- trigonal W2Al (11-20) [P-3m1], 13.3 Å thick film: PBEsol work function 4.94 eV
- monoclinic Pt4AuSn [P2_1/m]: r2SCAN volume 16.4 Å³/atom
- Sc2Pd3Sn2 [R3m], (11-20) surface, 11.3 Å film: SOGGA density of states within about 0.2 eV of the Fermi level 0.677 states/eV per atom
- monoclinic TiP4 [C2/c]: HSE06 computed band gap 0.00 eV
- tetragonal InBN2 [I-42d], C substituting for N, 1/16 substitution: M08-SO (remark: doubtful) computed widest gap near the Fermi level 4.079 eV
- trigonal Ca3Mg4Y2 (10-11) [P-3m1], 12.9 Å thick film: LDA density of states within about 0.2 eV of the Fermi level 1.227 states/eV per atom
- tetragonal Pt3Cu4 (100) [I4/mmm], 4.1 Å thick film: BEEF-vdW density of states within about 0.2 eV of the Fermi level 0.828 states/eV per atom
- orthorhombic MnFePtNi9 [Amm2]: r2SCAN computed band gap 0.00 eV
- Mg8Ag2In [Imm2]: r2SCAN energy of formation -0.10 eV/atom
- trigonal Sr3HfRu2O9 [P-3m1]: PBEsol+DMFT computed band gap 0.00 eV
- Sr3Ga2Al2 [C2/m], Tl substituting for Al, 1 in 8: HSE06 substitution energy 0.00 eV
- hexagonal CrRu2 [P6_3/mmc]: PBEsol lattice constant a 4.112 Å, lattice constant c 5.237 Å, density 11.01 g/cm³, mean distance to the nearest neighbour 2.456 Å, shortest distance between two atoms 2.374 Å